Simulation summary

harmonic transition-state theory on RPBE//rev-vdW-DF2 predicts that the dissociation step *Si(CH$_3$)$_2$(OH) → *Si(CH$_3$)(OH) + *CH$_3$ on the (110) facet of Mo has a log10 of the forward rate constant in s⁻¹ (200 °C) of 5.4, a log10 of the forward rate constant in s⁻¹ (300 °C) of 6.7, a log10 of the forward rate constant in s⁻¹ (400 °C) of 7.6 and a log10 of the backward rate constant in s⁻¹ (300 °C, per site at unit coverages) of 4.7.

HSE06 ΔSCF on r²SCAN+rVV10 geometries predicts that a Si atom (in ClSi; bonded to Cl, and to 2 O of the surface) of reacted SiCl2 (split into ClSi (on Hf and O) and Cl (on Hf)) on ($\bar{1}$11)-oriented monoclinic HfO$_2$ after surface hydroxylation (2.3 × 10¹⁴ terminal and 2.3 × 10¹⁴ bridging OH groups/cm²) (coverage 0.76 per nm²) (remark: its lab check passed, but had no case like this; other products may be lower) has a core-level Si 2p3/2 binding energy (from the vacuum level of the adsorbate-free surface, calibrated to one measured line) of 106.79 eV.

HSE06 predicts that free-standing 2H-MoS$_2$ monolayer with Cl at the S site (remark: such sites, shapes and spins missed their lab check) has a distance from the Cl atom to its nearest neighbour, Mo (charge -1) of 2.50 Å and a Bader charge of the Cl atom (charge -1) of -0.59 e.

r2SCAN gives C$_{O}$ in YAG (yttrium aluminum garnet) a unpaired electrons (charge +4) of 0.0, a unpaired electrons (charge +3) of 1, a unpaired electrons (charge +2) of 0.0, a unpaired electrons (charge +1) of 1, a unpaired electrons (charge 0) of 0.0 and a unpaired electrons (charge -1) of 1.

ωB97M-V//ωB97X-D3(BJ) predicts that the gas-phase dissociation 2-C4F8 → CF3CFCFCF2 + F (parent molecule: (E)-octafluoro-2-butene) (remark: not checked against measurements) has a bond dissociation energy at 0 K of 4.85 eV.

LAK on r²SCAN geometries predicts that bulk SiGe (F-43m) in which 1.56% of the silicon sites are occupied by aluminum (impurity density 3.7×10²⁰ cm⁻³) (ordered alloy, periodic array of neutral dopants, at the undoped r2SCAN lattice, no spin-orbit coupling) (remark: not checked against measurements) has a Fermi level below the valence band edge (undoped host with as many holes in rigid bands) of 0.187 eV and a density of states at the Fermi level (undoped host with as many holes in rigid bands) of 3.1e+21 per eV per cm³.

r²SCAN+rVV10 predicts that a neutral Sn atom on Ga's site in clean (2×2)-reconstructed GaN(0001) with gallium adatoms (1.05 nm² cell) (remark: includes a rearrangement of the surface; the polar slab has an unscreened field) has a Bader charge of the Sn atom (in an adatom's place) of -0.03 e.

rev-vdW-DF2//r²SCAN+rVV10 predicts that the reaction SiH4(g) + Cl* → H* + SiH3Cl(g) (exchange with a surface group; the two bonds swap partners) at a surface Si atom on Cl/Si(001)-(2×1) with ε∥ = −1.5% (2.29 nm² cell) (remark: not checked against measurements; includes a rearrangement after desorption) has an overall barrier (largest rise from any state to a later one, desorption included) of 1.55 eV.

r²SCAN+rVV10 predicts that wurtzite-type AlN with calcium substituted on 12.5% and zirconium on 12.5% of the cation sites (stress-free, one quasi-random Al36Ca6Zr6N48 cell, uniform polarization reversal through the layered hexagonal structure) has a mean travel of the anions relative to the cations of 1.114 Å and an effective charge of an anion over its travel of -3.02 e.

HSE06-D3(BJ)//r²SCAN+rVV10 predicts that the reaction MoCl5 → MoCl4* + Cl* at a full inhibitor layer of 1-octanethiol (bound by OctSH + OH* → C8H17S* + H2O; 4.5 per nm²) on non-crystalline Al$_2$O$_3$ with 7.2 surface OH groups per square nanometer (1.11 nm² cell) (remark: not checked against measurements; from a constrained structure, not a true saddle; its electronic state is in doubt; one patch of a glass that a learned potential made; the slab has a lower form) has an activation barrier (from the adsorbed state) of 2.51 eV.

HSE06-D3(BJ)//r²SCAN+rVV10 with a ωB97M-V cluster correction predicts that the reaction F* + H* → HF(g) (recombinative desorption) at the two atoms of one dimer (Si-F and Ge-H) on otherwise H-covered Si(001)-2×1 (2.36 nm² cell) (remark: not checked against measurements) has a reaction energy (to the separated products) of 2.90 eV, a reaction energy (to the adsorbed products, before desorption) of 2.55 eV and a desorption energy of the gaseous product of 0.34 eV.

B2GP-PLYP-D3(BJ)//ωB97X-D3(BJ) predicts that the electron-induced loss of a singly charged iodine cation from gas-phase CHClI leaving neutral CHCl and 2 free electrons (remark: not checked against measurements; a ground state's spin is unsure) has a thermochemical threshold energy at 0 K of 12.69 eV.

PBEsol ΔSCF on r²SCAN+rVV10 geometries gives a C atom (in CH4GaO; bonded to 3 H and Ga) of the adsorbed product of the step O-GaMe2* + H2O → O-GaMe(OH)* + CH4 (earlier: GaMe3 binds at O-H and loses Me as CH4) on amorphous InGaZnO4 with 6.9 OH per nm² (coverage 0.86 per nm²) (remark: not checked against measurements; one small patch, and a learned potential made the glass; the surface is metastable, as it has a lower form; the product may have lower forms) a core-level C 1s binding-energy shift (relative to C bonded to 3 H and Ga in gaseous GaMe3) of -0.19 eV.

r²SCAN ΔSCF gives a Si$_{Ga}$-H$_{i}$ pair in CuAu-I ordered InGaAs$_2$ [P$\bar{4}$m2] (In and Ga in alternate (001) planes (the real alloy is mostly random), charge 0, atom: As with 1 Si at 2.38 Å, 1 Ga at 2.49 Å and 2 In at 2.65 Å, 2.4 Å from the defect) (remark: such values missed their lab check; one k-point can split like atoms by about 0.3 eV) a core-level As 3d binding-energy shift (relative to the perfect crystal) of 0.21 eV, an initial-state part of the As 3d shift (relative to the perfect crystal) of 0.19 eV and a final-state (screening) part of the As 3d shift (relative to the perfect crystal) of 0.02 eV.

scalar-relativistic PBE0 predicts that the Ag + Bi system (two neutral atoms in free space) (lowest electronic state found, relative to the separate atoms) (remark: not checked against measurements; lacks spin-orbit coupling, which matters here) has an interaction energy (1.2 Å apart) of 142.1 eV, an interaction energy (1.3 Å apart) of 92.10 eV, an interaction energy (1.4 Å apart) of 59.62 eV, an interaction energy (1.5 Å apart) of 38.25 eV, an interaction energy (1.6 Å apart) of 24.35 eV and an interaction energy (1.8 Å apart) of 9.282 eV.

ωB97X-D3(BJ) gives gaseous B(CH2Ph)Cl2⁺ (doublet, cation of: (benzyl)dichloroborane) a zero-point energy of 3.403 eV.

ωB97M-V//r²SCAN+rVV10 predicts that NF$_3$/α-cristobalite SiO$_2$(101), surface groups: 2.4 OSiMe3 nm⁻² + 2.4 OH nm⁻² (coverage 0.61 per nm², intact) (remark: not checked against measurements; one of several forms of this termination; at best metastable, as a reacted form is lower in r2SCAN+rVV10) has an adsorption energy (negative if bound) of -0.28 eV.

ωB97M-V//PBE0-D3(BJ) predicts that the gas-phase reaction Ga(iPrCp)3 → Ga(iPrCp)2 + iPrCp (remark: not checked against measurements; a species has a lower, rearranged form) has a bond dissociation enthalpy at 298 K of 258.8 kJ/mol, a Gibbs energy of reaction at 298 K and 1 bar of 186 kJ/mol, a Gibbs energy of reaction at 500 K and 1 bar of 135 kJ/mol and a Gibbs energy of reaction at 700 K and 1 bar of 84 kJ/mol.

r²SCAN+rVV10//rev-vdW-DF2 predicts that surface-bound Co(CO)$_3$(NO) on silicon-terminated CoSi$_2$(111) (remark: the same calculation in rev-vdW-DF2 missed its lab check on binding energies) has a harmonic free energy of adsorption at 10 Pa (200 °C) of 0.81 eV, a harmonic free energy of adsorption at 10 Pa (300 °C) of 1.06 eV and a harmonic free energy of adsorption at 10 Pa (400 °C) of 1.31 eV.

LC-ωPBE gives trivalent Ge center back-bonded to two Ge atoms and one O atom near the Ge(001)/Al$_2$O$_3$ interface (0.3 Å into the Ge from interface 2, the lower (001) face of Ge against Al2O3, total charge 0, reaction: Ge• + H2 → Ge-H + H) (remark: one path at one site in one model; the released atom ends up bonded, not free; an end point may not be fully relaxed; not checked against measurements) an energy of the final state relative to the neutral dangling bond alone and H2 in the gas of 0.28 eV and a reaction energy from separated reactants to separated products of 1.35 eV.

G0W0@r²SCAN + r²SCAN relaxation energies predicts that Cu$_{i}$ in zincblende aluminum arsenide [F$\bar{4}$3m] (remark: a lower state may be missing; less sure for a partly filled d or f shell; a charge may not be stable; not converged with the cell's size; not checked against measurements) has a transition level above valence band (0/-1) of 2.31 eV.

r²SCAN-D4//ωB97X-D3(BJ) predicts that the gas-phase ion-pair formation e⁻ + SiCl3(acac) → SiCl2(acac)⁺ + Cl⁻ + e⁻ (acac: acetylacetonato) (remark: not checked against measurements) has a thermochemical threshold energy at 0 K of 5.36 eV.

r2SCAN gives a single Cu vacancy at an extrinsic stacking fault lying in the (111) plane of Cu (copper) [Fm$\bar{3}$m] a relaxation volume (far from the fault) of -3.8 Å³.

PBEsol gives randomly distributed Ge_Si substitutional defects in MoSi$_2$ (molybdenum disilicide) [I4/mmm] (3.2 per 100 lattice sites, or 5% of the Si sites) a density of 6.49 g/cm³ and a volume change from the perfect crystal with as many sites (uncertain by 0.5 points or more) of 0.6 %.